Within BEEF-vdW, LaZnPS in R-3m is found to have a volume per atom of 24 Å3/atom.
LiAuCl2 in R-3m was studied in mBEEF, where its formation enthalpy equals -1.2 eV per atom.